| formula | space group | theory | remark | net magnetic moment μ [μ_B/atom] |
|---|---|---|---|---|
| TaO | C2/m | r2SCAN | - | 0.00 |
| Ba18Y11Mo6SbO54 | P-1 | r2SCAN | the magnetic order is undecided | 0.00 |
| Lu₂C | Fd-3m | r2SCAN+D4 | - | 0.00 |
| WGe2 | Pnma | r2SCAN | - | 0.00 |
| NbCoGe | Pnma | r2SCAN | the magnetic order is undecided | 0.00 |
| TiBiYO₆ | P312 | r2SCAN+rVV10 | - | 0.00 |
| W₄SiB₄H | Imm2 | r2SCAN | - | 0.00 |
| Zn₄TeSe₂S | I-42m | HSE06 | - | 0.00 |
| Tl₂S | R3m | vdW-DF-cx | - | 0.00 |
| ZrHf₂Si₂Se | Pmmn | LDA | - | 0.00 |
| PbW₁₂V | I4/mmm | r2SCAN | the magnetic order is undecided | 0.10 |
| Sc10Ru2Sn5 | Cm | r2SCAN | - | 0.00 |
| Cd₂Pb₂SrS₃F₄ | C2 | r2SCAN | - | 0.00 |
| GaPaO4 | P2/c | r2SCAN | - | 0.00 |
| GaLa₃Te₂ | Fddd | r2SCAN+rVV10 | - | 0.00 |
| GaRuCoHf | F-43m | r2SCAN | - | 0.00 |